DFT results

diamond cubic Si, zinc–zinc complex (Zn(Si)–Zn(Si)), paramagnetic S = 1/2 center, net charge -1, roughly C2h geometry
functional: PBEsol on HSE06 geometries
remark: probably depends on the cell's size
net spin on all the Si atoms: 0.90 electrons
net spin on all the Zn atoms: 0.10 electrons